DFT results

formula  theory  remark  valence-band edge of the film above that of the substrate [eV]  conduction-band edge of the film above that of the substrate [eV]
hexagonal BN(0001)/GaSe(0001) (P-6m2)  r²SCAN+rVV10 with HSE06 band edges  -  -1.38  2.36
cubic KF(100)/rhombohedral RbNdS2(10-14)  r²SCAN+rVV10 with HSE06 band edges  4f levels left out  -4.08  1.24